formula & symmetry & case & theory & result \\
\hline
Sr3Pt2O6(010) surface & C2/c & Sr2O2-terminated, with Sr beneath, from the bulk band edges & r2SCAN meta-GGA & EA 1.1 eV \\
beta-MoSi2(10-10) surface & P6222 & Mo-terminated, with 2 Si beneath and, on the other side, terminated by 2 Si, with Si beneath & r2SCAN meta-GGA & surface energy averaged over both terminations 2.43 J m-2; mean tensile surface stress τ (in-plane average) 2.8 N/m \\